Simulation summary

When hcp-Ru STGB (10-13)[1-210] with B solute (one solute atom per 0.67 nm²) is calculated with GGA-PBEsol (remark: the same calculation in r2SCAN missed its lab check), the E_seg at the most stable segregation site, relative to an interstitial site in bulk Ru (negative if bound) is -2.07 eV.